First-principles data

r²SCAN+rVV10 predicts that an anatase TiO₂ supercell of 16 formula units with 2 Y and 1 Mo substituting for Ti (lowest arrangement found, stress-free, space group P1) (remark: not checked against measurements) has a maximum displacement of oxygen atoms from their ideal sites of 0.70 Å.

r²SCAN+rVV10 gives perovskite BaZrO3 with 2 Al for Zr and 1 O vacancy in 8 formula units (lowest arrangement found, stress-free, space group Amm2) (remark: not checked against measurements; its symmetry isn't settled) a maximum displacement of oxygen atoms from their ideal sites of 0.15 Å.

r²SCAN+rVV10 gives Al_Ti–V_O co-doped RP Sr₅Ti₄O₁₃ (2 Al_Ti and 1 V_O in 2 formula units) (lowest arrangement found, stress-free, space group C2) (remark: not checked against measurements) a maximum displacement of oxygen atoms from their ideal sites of 0.21 Å.